Computed values

With TASK, we obtain for a neutral scandium-site vacancy (V_Sc) in ScInGaN₃ (space group C2/m, #12) (calculated in a cell of 24 atoms) a net spin magnetisation per cell of 3 μB and a highest spin moment of any atom of 0.503 μB.
Calculations on a neutral oxygen-site vacancy (V_O) (next to 1 W) in Ba₃Sc₂WO₉ (space group P-3m1, #164) (calculated in a cell of 30 atoms) with r2SCAN+D3(BJ)-ATM yield a net spin magnetisation per cell of 0.000 μB and a highest spin moment of any atom of 0.225 μB.
With DFT-r2SCAN, we obtain for a neutral scandium-on-tellurium antisite (Sc_Te) (next to 3 Cu and 2 Sc) in CsSc₃Cu₂Te₆ (space group C2/m, #12) (calculated in a cell of 36 atoms) (remark: doubtful: the moment doesn't fit the electron count, so bands are partly filled on this k-mesh) a net spin magnetisation per cell of 2.475 μB and a highest spin moment of any atom of 0.814 μB.
With WC, we obtain for antimony replacing silicon (Sb_Si) (site 1 of 3) in breyite (CaSiO₃) (sublattice concentration 1/6) a net spin magnetisation per cell of 1 μB and a highest spin moment of any atom of 0.324 μB.
With TASK, we obtain for a neutral carbon-site vacancy (V_C) in RbCrC₂O₆ (space group R-3, #148) (calculated in a cell of 40 atoms) a net spin magnetisation per cell of 8 μB and a highest spin moment of any atom of 3.075 μB.
With r2SCAN+rVV10, we obtain for W substituting for V in NiVO4 (space group Imma) (1 in 6) a net spin magnetisation per cell of 7 μB and a highest spin moment of any atom of 1.168 μB.
With BEEF-vdW, we obtain for V substituting for Cd in Ag2CdSiS4 (space group Pmn21) (1 in 4) a net spin magnetisation per cell of 3 μB and a highest spin moment of any atom of 2.529 μB.
With DFT-PBEsol, we obtain for potassium replacing cesium (K_Cs) in CsYMnBr₆ (space group P312, #149) (sublattice concentration 1/6) a net spin magnetisation per cell of 30 μB and a highest spin moment of any atom of 4.473 μB.
Calculations on a neutral nickel-on-bismuth antisite (Ni_Bi) in half-Heusler GdNiBi (calculated in a cell of 24 atoms) with DFT-PBEsol (remark: doubtful) yield a net spin magnetisation per cell of 56.93 μB.
With PBEsol+SOC, we obtain for a neutral Sc-on-K antisite (site 1 of 2) in K3ScCl6 (space group R-3) (30-atom cell) a net spin magnetisation per cell of 2 μB, a highest spin moment of any atom of 0.664 μB and a maximum on-site orbital magnetic moment (absolute value) of 0.021 μB.
With HISS, we obtain for iron replacing bismuth (Fe_Bi) in Ti₄SnBiN₂ (space group P-6m2, #187) (sublattice concentration 1/4) (remark: doubtful) a net spin magnetisation per cell of 3.295 μB.
Calculations on a neutral interstitial hydrogen atom (Hᵢ) in CsK₂ScP₂O₈ (space group P-3m1, #164) (calculated in a cell of 28 atoms) with DFT-r2SCAN (remark: doubtful) yield a net spin magnetisation per cell of 1 μB.
Calculations on lead replacing bismuth (Pb_Bi) in MnBiNbO₅ (space group P1, #1) (sublattice concentration 1/4) with WC yield a net spin magnetisation per cell of 1 μB and a highest spin moment of any atom of 4.499 μB.
With DFT-r2SCAN, we obtain for a neutral O vacancy (next to 1 Co and 2 Mn) in a sheet of Mn2CoO6 (27-atom cell) (remark: not the ground state) a net spin magnetisation per cell of 21 μB and a highest spin moment of any atom of 2.690 μB.
Calculations on a neutral U-on-Cu antisite in Ba2UCu2S5 (space group C2/m) (30-atom cell) with DFT-PBEsol yield a net spin magnetisation per cell of 10.99 μB and a highest spin moment of any atom of 2.215 μB.
With r2SCAN+rVV10, we obtain for nickel replacing iridium (Ni_Ir) in IrCoPt (space group I4mm, #107) (sublattice concentration 1/18) (remark: doubtful) a net spin magnetisation per cell of 0.516 μB.
With MS-B86bl, we obtain for silver replacing cadmium (Ag_Cd) in H₂CdO₂ (space group Cm, #8) (sublattice concentration 1/6) a net spin magnetisation per cell of 0.999 μB and a highest spin moment of any atom of 0.470 μB.
Calculations on sodium replacing strontium (Na_Sr) in BaSrSnO₄ (space group Cmcm, #63) (sublattice concentration 1/6) with DFT-PBEsol yield a net spin magnetisation per cell of 0.918 μB and a highest spin moment of any atom of 0.066 μB.
Calculations on Bi substituting for Sn in MgSnP2O8 (space group C2/m) (1 in 4) with BEEF-vdW yield a net spin magnetisation per cell of 1 μB and a highest spin moment of any atom of 0.168 μB.
Calculations on a neutral rubidium-site vacancy (V_Rb) in RbAlC₂O₆ (space group R-3, #148) (calculated in a cell of 40 atoms) with DFT-PBEsol yield a net spin magnetisation per cell of 1 μB and a highest spin moment of any atom of 0.043 μB.
Calculations on a neutral Y vacancy in RbLi2YCl6 (space group R-3) (40-atom cell) with WC yield a net spin magnetisation per cell of 3 μB and a highest spin moment of any atom of 0.455 μB.
With DFT-PBEsol, we obtain for F substituting for O in MnPbTeO6 (space group P312) (16.7% F) (remark: not the ground state) a net spin magnetisation per cell of 4 μB and a highest spin moment of any atom of 3.247 μB.
With DFT-r2SCAN, we obtain for a neutral cadmium-site vacancy (V_Cd) in MgCdZnO₃ (space group P6₃mc, #186) (calculated in a cell of 48 atoms) (remark: doubtful: the moment doesn't fit the electron count, so bands are partly filled on this k-mesh) a net spin magnetisation per cell of 1.749 μB and a highest spin moment of any atom of 0.462 μB.
With DFT (LDA), we obtain for bromine replacing selenium (Br_Se) (site 3 of 8) in Hf₂ZrSnSe₈ (space group P3m1, #156) (sublattice concentration 1/24) (remark: doubtful) a net spin magnetisation per cell of 0.006 μB and a highest spin moment of any atom of 0.001 μB.